First-principles data

rMS-RPBEl gives Sc3Pd2Al4 (#174) (on the lattice of Sc3Pd2In4) a computed band gap of 0.00 eV.
HISS+SOC predicts that C5H8Te3 (#15) (at 4 GPa) has a computed band gap of 1.01 eV.
GGA-PBEsol predicts that ZnV2O4 (#141) has a computed band gap of 0.00 eV.
GW (G₀W₀@r2SCAN) predicts that Cs2PbTe2 (#72) (-1.2% biaxial strain in the (001) plane) has a computed band gap of 2.61 eV.
GW (G₀W₀@r2SCAN) predicts that Sc2In2GaN5 (#160) has a computed band gap of 1.98 eV.
r²SCAN gives NbPt5Zn2 (#139) a computed band gap of 0.00 eV.
GGA-PBEsol gives CsHTe (#11) a computed band gap of 2.33 eV.
LDA gives C9H8BrNS (#2) a computed band gap of 1.78 eV.
HSE12 gives Tl2CuMnCl6 (#12) (spins parallel) a computed band gap of 0.49 eV.
DD-RSH-CAM predicts that Mg2TaN3 (C2/c) (-0.75% uniaxial strain along [010]) has a computed band gap of 3.06 eV.
HSE gives IrCo3 (#44) (-0.8% biaxial strain in the (001) plane) a computed band gap of 0.00 eV.
GGA-PBEsol gives Mg3In2Sn3 (#71) a computed band gap of 0.00 eV.
HSE predicts that Ta3Fe2Au (P4/mmm) (on the lattice of Zr3Fe2Au) (remark: doubtful: the cell isn't fully relaxed) has a computed band gap of 0.00 eV.
LDA predicts that MoCr4Ga (#216) has a computed band gap of 0.00 eV.
HSE06+D3(BJ) predicts that BaRuAs (P4/nmm) has a computed band gap of 0.00 eV.
HSE gives SnTaO3 (#5) (remark: doubtful: the gap is so narrow that the bands may be crossed or inverted) a computed band gap of 0.13 eV.